Calculated properties

compound  case  theory  remark  net s spin on the atom (in its PAW sphere) [electrons]  net p spin on the atom (in its PAW sphere) [electrons]  net d spin on the atom (in its PAW sphere) [electrons]
low-density a-InGaZnO₄ (ρ = 5.24 g/cm³)  In atom (neighbours O at 2.06, 2.13, 2.18, 2.19, 2.26 and 2.46 Å; nearest metal Zn at 2.97 Å; 5.59 Å from the defect) at an O vacancy (charge +1; the missing O was bonded to 2 In and 1 Ga; nearest metals In at 1.9 Å, In at 2.0 Å, Ga at 2.1 Å, Ga at 2.9 Å and In at 3.5 Å)  LAK on r2SCAN geometries  a learned potential made the glass; this form is never the stable one in HSE06  0.003  0.002  0.001